Relaxed structures from a DFT study of the aqueous cleavage of the Si-O bond of SiH2(GeH3)-OH (a cluster model of SiGe) by water; 3 further explicit waters

They can include metastable forms and fragments. Learned potentials proposed many of the starting structures.

The reactants' complex (1 Ge, 14 H, 5 O and 1 Si atoms, singlet), relaxed in B3LYP-D4 in a continuum of water:
21
pbc="F F F"
Ge -0.371 -2.313 0.181
Si -0.829 -0.822 1.997
O -0.396 0.748 1.666
O 2.051 1.245 0.809
O -1.765 2.09 -0.309
O 1.914 0.2 -1.691
O -0.641 0.81 -2.457
H 1.139 -2.382 -0.132
H -0.84 -3.74 0.541
H -1.104 -1.885 -1.108
H -2.286 -0.789 2.273
H -0.127 -1.309 3.216
H 0.551 0.927 1.385
H 2.058 0.851 -0.104
H 2.739 0.77 1.299
H -1.536 3.03 -0.258
H -1.061 1.292 -1.7
H 0.989 0.405 -1.983
H 1.926 -0.763 -1.577
H -1.295 1.669 0.45
H -1.117 -0.034 -2.5

The products' complex (1 Ge, 14 H, 5 O and 1 Si atoms, singlet), relaxed in B3LYP-D4 in a continuum of water:
21
pbc="F F F"
Ge -1.754 0.835 -1.247
Si -1.63 1.112 1.129
O 0.833 -2.14 -1.288
O -0.335 0.32 1.805
O 2.248 1.062 1.224
O -0.008 -2.249 1.292
O 2.23 0.215 -1.378
H -3.007 1.554 -1.795
H -1.856 -0.653 -1.641
H -0.522 1.432 -1.96
H -2.903 0.638 1.738
H -1.45 2.545 1.467
H 0.039 -1.982 -1.823
H -0.247 -0.666 1.636
H 1.319 0.866 1.495
H 2.256 0.568 -0.453
H 2.35 2.019 1.338
H -0.834 -2.756 1.317
H 0.278 -2.261 0.339
H 1.339 -1.288 -1.338
H 1.654 0.831 -1.857

An intermediate (1 Ge, 14 H, 5 O and 1 Si atoms, singlet), relaxed in B3LYP-D4 in a continuum of water:
21
pbc="F F F"
Ge 1.075 -3.165 1.01
Si 0.992 -0.668 0.352
O -0.708 -0.726 0.122
O -2.202 1.161 -0.694
O -0.978 2.693 0.959
O 0.9 1.072 -0.111
O -0.374 1.756 -2.391
H 0.373 -3.697 2.314
H 2.578 -3.52 1.312
H 0.698 -4.3 -0.013
H 1.942 -1.001 -0.75
H 1.598 -0.371 1.683
H -1.114 -1.589 0.285
H -1.688 0.327 -0.364
H -1.643 1.429 -1.51
H -1.921 1.854 0.008
H -0.228 1.112 -3.102
H -0.186 2.142 0.707
H 1.778 1.481 -0.065
H -1.133 2.518 1.9
H 0.242 1.49 -1.653
